Computed values

With detailed balance with unit sticking on rev-vdW-DF2, we obtain for surface-bound AlClI₂ on aluminum-terminated NiAl(100) (remark: this method missed its lab check on binding energies; some starts fell apart, so it may be short-lived) a log₁₀ of the desorption rate coefficient in s⁻¹ at 200 °C of -14.5, a log₁₀ of the desorption rate coefficient in s⁻¹ at 300 °C of -9.1 and a log₁₀ of the desorption rate coefficient in s⁻¹ at 400 °C of -5.2.
Calculations on a freestanding 1.28-nm-thick (0001)-oriented thin film of hexagonal WC [P6̄m2, No. 187] (ordered array of 6.8 oxygen adatoms per nm² on the upper face of 9 atomic layers ending in tungsten on both sides) with PBEsol on rescaled r²SCAN geometries (remark: this method missed its lab check on elements' work functions) yield an average work function of the top and bottom surfaces of 5.23 eV.
With DFT-HSE06, we obtain for an O atom (bonded to 1 Al at 1.80 Å and 2 In at 2.08 to 2.14 Å; 2.9 Å from the defect's centre; 0.1 Å into the amorphous Al2O3 from the interface) at an O vacancy with added Cl (charge +1; 2.5 Å into the bixbyite In2O3 from the interface) in a stack of a-Al₂O₃/bixbyite In₂O₃(001) (remark: one small model of the interface; includes a wider rearrangement of the stack) an O IAO charge (ground state) of -0.87 e.
With PBEsol (partly with r²SCAN force constants) + T-matrix and Boltzmann transport, we obtain for a Cr dopant on a Ga site (CrGa) in monoclinic Ga₂O₃ (octahedrally coordinated Ga site, +1 charge state, spin with 2 unpaired electrons, without carrier scattering, averaged over crystal directions) (remark: the same calculation in r2SCAN missed its lab check on dopants that give free carriers; the defect's scattering is probably a little low; leaves out scattering by the defect's spin or reorientation; the change in the bonds probably reaches beyond the atoms calculated; sensitive to a small gap between the defect's levels) a phononic thermal conductivity at 300 K with 1 × 10¹⁷ defects per cubic centimeter of 17.0 W/(m·K), a lattice component of the thermal conductivity at 300 K with 1 × 10¹⁸ defects per cm³ of 16.9 W/(m·K), a lattice thermal conductivity at 300 K for a defect concentration of 1 × 10¹⁹ cm⁻³ of 16.8 W/(m·K), a 300 K lattice thermal conductivity at a defect density of 1E20 cm-3 of 15.2 W/(m·K) and a lattice part of the thermal conductivity at 300 K with 1 × 10²¹ defects per cm³ of 9.95 W/(m·K).